Computed values

| compound | space group | observed | method | remark | result |
|---|---|---|---|---|---|
| rock-salt NiO | - | ordered moment = 1.81 μB (for Ni, neutron diffraction) | revPBE+D3 | D3 may have made this false | spin contribution to the Ni magnetic moment 1.38 μB |
| YCd4O(BO3)3 | Cm | - | HSE06+D3 | - | enthalpy of formation -2.14 eV per atom |